Simulation summary

According to HSE06, NaGaAs [C2/m] (biaxial ε∥ = -3%, (001) plane) has a largest As–ligand distance in the first coordination shell of 3.068 angstrom and an out-of-plane strain ε⊥ for the (001) orientation of 2.808 %.
At the HSE06 level, ordered Ga0.25Al0.75As0.5P0.25Sb0.25 [Pm] (biaxial ε∥ = -0.5%, (001) plane) shows a largest As–ligand distance in the first coordination shell of 2.516 angstrom and an out-of-plane strain ε⊥ for the (001) orientation of 0.248 %.
At the r²SCAN level, ordered In0.5Al0.5As0.5Sb0.5 [Pmm2] (biaxial ε∥ = -2.4%, (100) plane) shows a largest As–ligand distance in the first coordination shell of 2.626 angstrom and an out-of-plane strain ε⊥ for the (100) orientation of 1.677 %.
According to r²SCAN, La4PAsSb2 [P2/m] (+0.5% uniaxial strain along [001]) has a largest As–ligand distance in the first coordination shell of 3.118 angstrom and an avg. transverse strain εT of -0.141 %.
At the r²SCAN level, Ga3AlNAs3 [Pm] (biaxial ε∥ = +1%, (001) plane) shows a largest As–ligand distance in the first coordination shell of 2.557 angstrom and an out-of-plane strain ε⊥ for the (001) orientation of -0.551 %.
At the HSE06+D3 level, AsCl2Br [P1] (under 8 GPa) shows a largest As–ligand distance in the first coordination shell of 2.349 angstrom and a relative change in volume ΔV/V0 of -37.79 %.
At the r²SCAN level, CuPb2As3 [Cc] (-1.5% biaxial strain in the (010) plane) shows a largest As–ligand distance in the first coordination shell of 2.368 angstrom and an out-of-plane strain ε⊥ for the (010) orientation of 1.282 %.
At the HSE06 level, In3AlSb2As2 [C2] (at 2 GPa) shows a largest As–ligand distance in the first coordination shell of 2.635 angstrom and a relative change in volume ΔV/V0 of -3.375 %.
According to r²SCAN, B3AlP3As [Amm2] (at 4.5 GPa) has a largest As–ligand distance in the first coordination shell of 2.247 angstrom and a relative change in volume ΔV/V0 of -3.282 %.
At the HSE06 level, ordered In0.25Ga0.5Al0.25As [Pmm2] (biaxial ε∥ = +1.6%, (001) plane) shows a largest As–ligand distance in the first coordination shell of 2.622 angstrom and an out-of-plane strain ε⊥ for the (001) orientation of -1.496 %.
At the r²SCAN level, B4AlSb3As2 [Imm2] (+0.75% uniaxial strain along [001]) shows a largest As–ligand distance in the first coordination shell of 2.198 angstrom and an avg. transverse strain εT of -0.167 %.
According to r²SCAN, Al4NP2As [Pmm2] (+0.5% uniaxial strain along [001]) has a largest As–ligand distance in the first coordination shell of 2.395 angstrom.
At the r²SCAN level, Ga2AlP2As [Imm2] (biaxial ε∥ = +2%, (010) plane) shows a largest As–ligand distance in the first coordination shell of 2.465 angstrom and an out-of-plane strain ε⊥ for the (010) orientation of -0.969 %.
At the r²SCAN level, ordered Ga0.25Al0.75P0.25As0.75 [Amm2] shows a largest As–ligand distance in the first coordination shell of 2.465 angstrom.
At the r²SCAN level, ordered In0.2Al0.8Sb0.2As0.8 [Imm2] (biaxial ε∥ = +1%, (001) plane) shows a largest As–ligand distance in the first coordination shell of 2.631 angstrom and an out-of-plane strain ε⊥ for the (001) orientation of -0.997 %.
According to r²SCAN, NbAs2 [C2/m] (-3% biaxial strain in the (100) plane) has a largest As–ligand distance in the first coordination shell of 3.101 angstrom and an out-of-plane strain ε⊥ for the (100) orientation of 1.736 %.
At the r²SCAN level, In2Ga2AsP2Sb [P2] (at 1.5 GPa) shows a largest As–ligand distance in the first coordination shell of 2.605 angstrom and a relative change in volume ΔV/V0 of -2.198 %.
According to r²SCAN, ordered InP0.25As0.25Sb0.5 [Pmm2] has a largest As–ligand distance in the first coordination shell of 2.672 angstrom.
At the HSE06 level, ordered Ga0.4Al0.6As0.6Sb0.4 [Imm2] (biaxial ε∥ = +3%, (001) plane) shows a largest As–ligand distance in the first coordination shell of 2.530 angstrom and an out-of-plane strain ε⊥ for the (001) orientation of -2.820 %.
At the r²SCAN level, MoAs2 [C2/m] (biaxial ε∥ = -0.8%, (001) plane) shows a largest As–ligand distance in the first coordination shell of 2.926 angstrom and an out-of-plane strain ε⊥ for the (001) orientation of 0.498 %.
At the HSE06 level, Cs2Al2As2S [C2/m] (at 2 GPa) shows a largest As–ligand distance in the first coordination shell of 2.491 angstrom and a relative change in volume ΔV/V0 of -6.235 %.
At the r²SCAN level, ordered In0.25Al0.5Ga0.25As0.5Sb0.5 [Pm] (biaxial ε∥ = +0.75%, (010) plane) shows a largest As–ligand distance in the first coordination shell of 2.633 angstrom and an out-of-plane strain ε⊥ for the (010) orientation of -0.460 %.
According to r²SCAN, Al3NPAs [Imm2] (under 2.5 GPa) has a largest As–ligand distance in the first coordination shell of 2.370 angstrom and a relative change in volume ΔV/V0 of -2.227 %.
At the HSE06 level, ordered In0.25Ga0.75As [Pmm2] (biaxial ε∥ = -1%, (010) plane) shows a largest As–ligand distance in the first coordination shell of 2.615 angstrom and an out-of-plane strain ε⊥ for the (010) orientation of 0.580 %.
According to HSE06, ordered In0.75Ga0.25P0.75As0.25 [Pm] (under 2 GPa) has a largest As–ligand distance in the first coordination shell of 2.612 angstrom and a relative change in volume ΔV/V0 of -2.670 %.
At the r²SCAN level, Ga2TaAsO8 [Cmmm] shows a largest As–ligand distance in the first coordination shell of 1.859 angstrom.
At the r²SCAN+D3(BJ) level, monoclinic As2Se3 [P21/c] (-3% uniaxial strain along [001]) shows a largest As–ligand distance in the first coordination shell of 2.435 angstrom and an avg. transverse strain εT of 1.405 %.
At the r²SCAN level, Cs2AuAs [Cmcm] (at 6 GPa) shows a largest As–ligand distance in the first coordination shell of 2.478 angstrom and a relative change in volume ΔV/V0 of -18.59 %.
According to r²SCAN, Al3PAsSb [C2221] has a largest As–ligand distance in the first coordination shell of 2.488 angstrom.
At the r²SCAN level, ordered In0.75Al0.25Sb0.75As0.25 [Cm] (-0.5% uniaxial strain parallel to [100]) shows a largest As–ligand distance in the first coordination shell of 2.682 angstrom and an avg. transverse strain εT of 0.133 %.
According to r²SCAN, Al4NAs3 [Amm2] (biaxial ε∥ = +3%, (010) plane) has a largest As–ligand distance in the first coordination shell of 2.508 angstrom and an out-of-plane strain ε⊥ for the (010) orientation of -1.526 %.
According to HSE06, Sr3Al2As3P [C2] (+2.4% uniaxial strain along [100]) has a largest As–ligand distance in the first coordination shell of 2.532 angstrom and an avg. transverse strain εT of -0.533 %.